Within r2SCAN meta-GGA, tetragonal GeP (I4mm) is found to have a magnetic moment of 0.00 μB per atom.